Computed values

According to DFT-HSE06, a Hg-on-Al substitution (HgAl) (next to 8 Al and 3 Mn) in γ2-Mn5Al8 [No. 160] (1 out of 16) has a density of states within about 0.4 eV of the Fermi energy of 0.392 states/eV per atom, a spin polarisation in the vicinity of the Fermi level of -22.32 %, a total magnetic moment per cell of 36.87 μ_B and a max. atomic spin moment ms of 4.047 μ_B.